Computed values

Crystal & Symmetry & Theory & D(E$_{F}$) with spin-orbit interaction [per eV per atom] \\
\hline
monoclinic Pd$_{5}$Pt$_{2}$In$_{2}$ intermetallic & C2/m & r2SCAN meta-GGA & 0.49 \\